compound  symmetry  system  method  remark  result
H at the Σ11 (113)[1-10] symmetric tilt grain boundary in bcc Mo  -  interstitial, 1.01 solute atoms per nm²  LAK + Landauer transport  the same calculation in r2SCAN missed its lab check on pure metals' clean boundaries; may not be converged  excess specific resistance relative to the clean boundary -0.007 fΩ m²; resistance-area product 0.903 fΩ m²; mean reflection coefficient for electrons 51.5 %; area-normalized Landauer conductance 0.5701 ×10¹⁵ S/m²
a regular Ge-O bond near the interface of GeO2 on Ge(001)  -  1.4 Å into the amorphous GeO2 from interface 1, total charge 0, reaction: Ge-O + HF → Ge-F + H-O  HISS  one path at one site in one model; may include a change elsewhere in the stack; the reactants have a lower arrangement; not checked against measurements  E_TS − E_IS 0.60 eV; energy of reaction (final minus initial state) -0.12 eV
Ru(0001), with a quarter layer of O in hcp hollows (2×2)  -  reaction Hf(NEtMe)4 → Hf(NEtMe)3* + NEtMe* (Hf(NEtMe)4 = tetrakis(ethylmethylamido)hafnium), 1.01 nm² cell, gas at 10 Pa  transition-state theory on optB88-vdW//r2SCAN+rVV10  r2SCAN+rVV10 missed its lab check on sticking probabilities; crowded by its periodic images  log10 of the surface reaction rate constant relative to the adsorbed state, k in s⁻¹, T = 250 °C 11.4
hydroxylated m-HfO₂(-111) slab with 2.3 singly coordinated and 2.3 bridge-bonded OH groups per nm² of surface  -  O atom (bonded to Ru, and to Hf of the surface; one of 2 alike) of intact adsorbed RuO4, coverage 0.76 per nm²  r2SCAN ΔSCF on r2SCAN+rVV10 geometries  not checked against measurements; less sure, as electrons probably drifted into a level that the hole pulls down  O 1s core-level shift (CLS) from the line of O bound to Ru in gas-phase RuO₄ -3.71 eV; screening term in ΔE_B(O 1s) relative to Ru-bound O in RuO₄(g) -2.06 eV
monoclinic (P21/c) ZrO2 with Ga on 6.25% of the cation sites and compensating vacancies on 1.56% of the O sites  -  clamped to the polar phase's (111) plane at +1% biaxial strain, in its own lowest orientation, one quasi-random Zr30Ga2O63 cell  DFT-LDA  not checked against measurements  average low-frequency dielectric constant at constant strain 21.2; static permittivity normal to the film at fixed strain, with its long axis at about 55° to the film's normal, its twofold axis at about 55° to the film's normal and the normal within its obtuse angle 22.0; mean optical dielectric constant 5.44; minimum principal value of the static relative permittivity tensor at fixed strain 19.8; intermediate principal static dielectric constant at constant strain 21.0; largest eigenvalue of the static dielectric tensor at fixed strain 22.7
In-Ga-O in the amorphous phase (In:Ga at. ratio 1:5)  -  O vacancy (charge +1)  r²SCAN  not checked against measurements; a learned potential made the glass; such forms are almost never the stable ones; some sites may ionize in a larger cell; some sites aren't minima in HSE06  site-averaged root-mean-square width of the overall ESR hyperfine envelope from In, Ga and H nuclei (25 sites) 128.9 mT; SD of the complete ESR hyperfine pattern from In, Ga and H (minimum of 25 sites) 51.5 mT; greatest overall electron spin resonance rms line width due to In, Ga and H hyperfine structure among 25 sites 392.3 mT; 1σ spread over 25 sites in the rms width of the full EPR spectrum due to In, Ga and H hyperfine splittings 89.0 mT
β-Si₃N₄(0001) surface terminated with 6.0 NH₂ and 6.0 NH per nm²  -  band of the symmetric Si-C stretch of CH3 bonded to Si (mixed with the rock of CH3 bonded to Si; 2 modes per cell) at the reacting site after the step N-H* + SiMe3(NMe2) → N-SiMe2(NMe2)* + CH4, 1.5 nm² cell  GGA-PBEsol  the product may have lower forms  d_avg of the bonds involved in the stretching mode 1.876 Å
4H-SiC  P63mc  C on Si's site next to a vacancy of Si, 4H polytype, charge -2, spin 1, on the hexagonal site of Si and the quasi-cubic site of Si, about C1 symmetry, nucleus: Si with 4 C at 1.87 to 1.91 Å, 1.89 Å from the atom with the most spin, mean of 2 alike  DD-PBE0 on HSE06 geometries  the isotropic part lacks core polarization  Fermi-contact hyperfine coupling a for silicon-29 16.6 MHz; ²⁹Si anisotropic hyperfine parameter b (with A∥ = a + 2b) 0.42 MHz
Ga-Zn-O in the amorphous phase (Ga:Zn at. ratio 2:1)  -  O atom (bonded to 3 Ga and 1 Zn; to 2 Ga and 1 Zn without the defect; 2.08 Å from the defect) at an O vacancy holding two H (charge +2; as one H on metal and a hydroxyl; the missing O was bonded to 3 Ga; nearest metals Ga at 1.6 Å, Ga at 2.0 Å, Ga at 2.3 Å, Zn at 3.1 Å and Ga at 3.2 Å)  HSE06 on r2SCAN geometries  such values missed their lab check; a learned potential made the glass  ¹⁷O quadrupole coupling C_Q (eQV_zz/h) 4.18 MHz
Si-doped tetragonal Hf₀.₅Zr₀.₅O₂ (P42/nmc) with 6.25% of the cation sites substituted  -  clamped to the polar phase's (111) plane at -3% biaxial strain, in its own lowest orientation, one quasi-random Hf15Zr15Si2O64 cell  r²SCAN  not checked against measurements; the tetragonal cell is distorted, and is tetragonal only on average  mean optical dielectric constant 4.71
the gas-phase dissociation MgBr(NH2) → Mg(NH2) + Br  -  -  B2GP-PLYP-D3(BJ)//ωB97X-D3(BJ)  not checked against measurements  D_0 4.19 eV
diamond cubic Si  Fd-3m  substitutional Se, charge +1, 1 unpaired electron, no free-carrier scattering, 1e20 defects/cm³, 300 K, relaxation-time approximation  HSE06 (partly with r2SCAN force constants) + T-matrix and Boltzmann transport  the same calculation in r2SCAN missed its lab check on dopants that give free carriers; leaves out scattering by the defect's spin or reorientation; from a small supercell, whose images affect the defect strongly  frequency below which phonons carry 50% of the heat 1.4 THz; phonon mean free path at 50% cumulative thermal conductivity 2000 nm
a free-standing (101) film of 6 cation layers cut from tetragonal (P42/nmc) Hf0.5Zr0.5O2  -  indexed on a 3.6 × 3.6 × 5.2 Å cell, Hf and Zr in alternate planes, bare, doped with 1 Sr for Hf and 1 O vacancy per 45 Å² cell, dopants in the second cation layer  one-shot HSE06 on r2SCAN+rVV10 orbitals and geometries  not checked against measurements; the doped film is only metastable  E_sol (from rock-salt SrO, releasing m-HfO₂) -1.005 eV per Sr
formation of the WHCl₃⁺/Cl⁻ ion pair in electron collisions with free WHCl₄ molecules  -  -  PBE0-D3(BJ)//ωB97X-D3(BJ)  not checked against measurements  minimum energy thermochemically required for the reaction at 0 K 7.64 eV
InGaZnO₄ with an amorphous structure  -  Ga atom (neighbours O at 1.85, 1.87 and 1.92 Å; H at 1.60 Å; nearest metal Ga at 2.97 Å; 1.6 Å from the defect) at interstitial H (charge -1; as H on metal; nearest metals Ga at 1.6 Å, Zn at 2.0 Å, Ga at 2.8 Å, In at 3.0 Å and Ga at 3.3 Å)  r²SCAN  not checked against measurements; a learned potential made the glass; usually not the lowest form at this charge; includes a lasting rearrangement of the glass; without the cell's charged background, about 0.2 eV higher per unit of positive charge; with the core hole its sign may differ  initial-state Ga 1s core-level shift (CLS) from the mean Ga binding energy in the defect-free film 0.23 eV; Ga 1s BE shift (initial state only, same atom, defective minus pristine) 0.30 eV
the reaction AlHF* → AlH* + F* on Rh(111)  -  -  optB88-vdW//rev-vdW-DF2  the same calculation in rev-vdW-DF2 missed its lab check; a bond is so stretched that an adsorbate may be little more than its pieces  transition-state energy relative to the adsorbed reactant 2.29 eV
zinc-blende GaP  -  complex of a Si-on-Ga substitution and H at an interstitial site, in its lowest form at each charge  HSE  the pair may not be bound; not checked against measurements  formation enthalpy change ΔH_f of the defect (q = +2, E_F = E_VBM) at -1.5% hydrostatic volumetric strain 79 meV; formation enthalpy change ΔH_f of the defect (q = +2, E_F = E_VBM) at +1.5% hydrostatic volumetric strain -77 meV; formation energy shift for q = +2 at E_F = E_V under -2% in-plane biaxial strain on (001), energetically preferred orientation 244 meV; formation energy shift for q = +2 at E_F = E_V under +2% in-plane biaxial strain on (001), energetically preferred orientation 110 meV; E_form(ε = -1%) − E_form(ε = 0), uniaxial σ ∥ [110], q = +2, E_F = E_V, lowest-energy orientation 133 meV; E_form(ε = +1%) − E_form(ε = 0), uniaxial σ ∥ [110], q = +2, E_F = E_V, lowest-energy orientation 2 meV
gaseous ZnMe(NEt2)⁺  -  doublet, cation of: (diethylamido)(methyl)zinc  ωB97X-D3(BJ)  -  Hirshfeld atomic charge of Zn 0.59 e; net Hirshfeld charge on the Me ligand -0.10 e; Hirshfeld partial charge on the diethylamino group 0.51 e; Hirshfeld N_α − N_β for the Zn atom 0.04; methyl Hirshfeld spin population -0.01; sum of Hirshfeld atomic spin populations over the diethylamido ligand 0.96
NH₃ adlayer on Si-terminated NiSi₂(111)  -  1.15 nm² cell  optB88-vdW//rev-vdW-DF2  not checked against measurements  E_ads per adsorbate at 0.9 nm⁻² (average, negative = bound) -0.75 eV; E_ads per adsorbate at 3.5 nm⁻² (average, negative = bound) -0.52 eV; E_ads per adsorbate at 4.3 nm⁻² (average, negative = bound) -0.42 eV; E_ads per adsorbate at 5.2 nm⁻² (average, negative = bound) -0.32 eV
amorphous phase of In-Ga-Zn-O with 5:1:6 cation stoichiometry  -  Zn atom (neighbours O at 1.94, 1.95, 1.97 and 2.23 Å; nearest metal Zn at 3.03 Å; 2.9 Å from the defect) at interstitial H (charge +1; as a hydroxyl; nearest metals Zn at 2.6 Å, Zn at 2.6 Å, In at 2.6 Å, Zn at 2.8 Å and Zn at 2.8 Å)  LAK ΔSCF on r2SCAN geometries  not checked against measurements; a learned potential made the glass; includes a lasting rearrangement of the glass; without the cell's charged background, about 0.2 eV higher per unit of positive charge  Zn 2p core-level shift (CLS) from the mean Zn binding energy in the pristine film 0.15 eV
gas-phase dissociative ionization e⁻ + nPr → C2H5⁺ + CH2 + 2 e⁻  -  parent molecule: propyl radical  CCSD(T)//ωB97X-D3(BJ)  not checked against measurements  minimum energy thermochemically required for the reaction at 0 K 12.24 eV
reaction of Hf(OH)₃(OHf(OH)₃) with HF in water to yield HfF(OH)₃ and Hf(OH)₄  -  undissociated molecules at 1 mol/L in pure water, no explicit solvent  r2SCAN-D4/SMD//B3LYP-D4  checked against only a few measurements; the continuum hydrates HF too weakly  ΔG_rxn at 25 °C -50.1 kJ/mol
In-Ga-O in the amorphous phase (In:Ga at. ratio 1:1)  -  O atom (neighbours Ga at 1.91 Å (which has 5 O), In at 2.09 Å (4 O), In at 2.13 Å (5 O); 3.06 Å from the defect) at an O vacancy (charge 0; the missing O was bonded to 2 In and 1 Ga; nearest metals In at 1.8 Å, In at 2.3 Å, Ga at 3.0 Å, Ga at 3.1 Å and Ga at 3.3 Å)  r2SCAN with half a core hole  such values missed their lab check; a learned potential made the glass  change in oxygen K-edge X-ray absorption onset energy from that of the same atom without the defect -0.70 eV; centre-of-gravity shift of the O K-edge absorption spectrum with respect to the same atom in the defect-free cell 0.10 eV
wurtzite-structure GaN with 41.7% of its cation sites occupied by Lu  -  stress-free, one quasi-random Ga28Lu20N48 cell, uniform polarization reversal through the layered hexagonal structure  r²SCAN  the same calculation in r2SCAN+rVV10 missed its lab check; real films switch at far lower fields  homogeneous-switching coercive field from the path's steepest slope, forward 17.9 MV/cm; intrinsic E_c from the steepest slope of the path (backward) 19.6 MV/cm
SbF₂⁻ formation by electron attachment to gas-phase SbF₃ with loss of a neutral fluorine atom  -  -  B2GP-PLYP-D3(BJ)//ωB97X-D3(BJ)  not checked against measurements  minimum energy thermochemically required for the reaction at 0 K 3.60 eV
gaseous NBr  -  -  PBE0-D3(BJ)  -  dipole moment μ 1.32 D; orbital energy of the HOMO -8.03 eV; theoretical ΔE_HOMO-LUMO 5.25 eV; vibrational zero-point energy 4.3 kJ/mol; absolute entropy at 298 K (standard state) 235 J/(mol K); wavenumber of the strongest IR-active mode in the harmonic approximation 724 cm⁻¹
gas-phase reaction Si2Cl6 + H2O → Si(SiCl3)Cl2(OH) + HCl  -  -  ωB97M(2)//PBE0-D3(BJ)  -  ΔrH(298 K) -14.5 kJ/mol
(101)-oriented alpha-cristobalite SiO₂ with 4.9 Q3 Si-OH surface sites per nm²  -  band of the C-C stretch of CH2 bonded to C and Si (mixed with the rock of CH3 bonded to C; C-C stretch of CH3 bonded to C; the lower in wavenumber of 2 such; one mode per cell) at the reacting site after the step O-H* + Si(nPr)(OMe)3 → O-Si(nPr)(OMe)2* + MeOH, 1.6 nm² cell  r2SCAN+rVV10  such values missed their lab check in r2SCAN+rVV10; the product may have lower forms  harmonic frequency 891 cm⁻¹
gas-phase reaction TiCl4 + H2O → TiCl3(OH) + HCl  -  -  transition-state theory on CCSD(T)//PBE0-D3(BJ)  not checked against measurements; the barrier from the reactants' complex may be much higher  log10 of the effective first-order rate constant in s⁻¹ for 100 Pa of coreactant at 200 °C -1.8; log10 of the effective first-order rate constant in s⁻¹ for 100 Pa of coreactant at 300 °C -0.8; log10 of the effective first-order rate constant in s⁻¹ for 100 Pa of coreactant at 400 °C -0.2
a shorted capacitor of wurtzite Al0.67Sc0.33N (0001) between Al(111) electrodes  -  8 cation planes thick, ordered alloy with zigzag chains of the rarer cation, fcc Al strained to fit the film, abrupt single-domain model, with 1/3 H added for each outermost cation at its top interface, at the bottom electrode  LDA on r2SCAN+rVV10 geometries  the same calculation in r2SCAN+rVV10 missed its lab check; an electrode reconstructed; includes any change in the interface's bonding  n-type Schottky barrier for P away from the electrode relative to P toward it -0.29 eV
reaction Cu(dmap)2* → Cu(CH3N(CH3)CH2CH(CH2)O)(dmap)* + H* on Al-terminated θ-CuAl2(001) precovered with 1.6 dmap per nm²  -  1.83 nm² cell, dmap: 1-dimethylamino-2-propoxide  harmonic transition-state theory on RPBE//rev-vdW-DF2  the layer rearranges into a higher form than its reference, and a lower one may exist; the surface itself rearranges; a lower path, on which other bonds change too, may exist; may be too fast, as any rise to the separated fragments isn't counted  lg(k_fwd/s⁻¹) at 200 °C -20.5; lg(k_fwd/s⁻¹) at 300 °C -14.6; lg(k_fwd/s⁻¹) at 400 °C -10.5
TiN  Fm-3m  Pt-on-N substitution  r²SCAN  -  Pt Bader charge -1.28 e; μ(Pt) 0.0 Bohr magnetons; V_rel 16.3 Å3; nearest Pt–Ti separation 2.36 Å; nearest Pt–N separation 3.02 Å